DFT results

compound; space group; case; functional; surface energy γ [J/m2]
Pd₃ThSe₄; Pm-3n; (211) surface; r²SCAN+rVV10; 0.87